First-principles data

| Crystal | Space group | Case | Method | IP [eV] |
|---|---|---|---|---|
| Si2GeSn | R3m | (11-20) face, hydrogen-terminated film, 4.1 Å thick | HSE06 | 5.42 |